{"formula": "Ti diffusion along the coincidence interface of Cu(111) with two sheets of graphene", "case": "matched at 12:13 surface cells, rotated by 16.1°, graphene strained by -1.5% and -1.5%", "xc": "RPBE+D4", "remark": "the same calculation in r2SCAN missed its lab check; an idealized interface", "migration barrier of the pair of substitutional Ti and a vacancy on Cu sites (along [-101]) [eV]": 0.71, "migration barrier of the pair of substitutional Ti and a vacancy on Cu sites (along [1-21]) [eV]": 0.71}
{"formula": "Ti migration in bulk fcc Cu", "xc": "r2SCAN meta-GGA", "remark": "this method missed its lab check", "migration barrier of the pair of substitutional Ti and a vacancy on Cu sites [eV]": 0.74}